Simulation summary

Within AM05, Sn3PbSe4 (space group Pm-3m) is found to have a ΔE_mix vs. Fm-3m PbSe and Fm-3m SnSe of 6.083 meV atom⁻¹.